Simulation summary

(001)-oriented LiF surface, film 22.0 angstroms in thickness | PBE+D3(BJ) | electron affinity: 0.80 eV; vs measured: LiF (Fm-3m): electron affinity = 1 eV (nanostructure, 15 nm nanocrystalline film on Si(001), not epitaxial, (e)
Ni2Si (Fmmm) | DFT (PBEsol) | cell parameter a: 3.909 Å | unit-cell parameter b: 3.906 Å | unit-cell parameter c: 8.323 Å | D_calc: 7.602 g cm⁻³ | avg. NN distance rNN: 2.330 Å | mean interatomic distance between nickel and its 14 nearest neighbouring atoms: 2.569 Å; vs measured: Ni2Si (Pnma): density = 7.2 g/cm³ (290 K)
Co4GeSi3 (R3, rhombohedral), copper at the cobalt position (next to 6 Co, 1 Ge and 6 Si), on 1 of 16 sublattice sites | DFT (r2SCAN) | cell parameter a: 6.265 Å | unit-cell parameter c: 7.757 Å | mean dopant–neighbour distance over the 13 closest atoms: 2.568 Å | relative variation of the volume per atom: 0.896 %
Zn2SSe (P3m1), (11-20) surface, 5.9 Å film | HSE06@PBE | calculated Eg^dir: 3.442 eV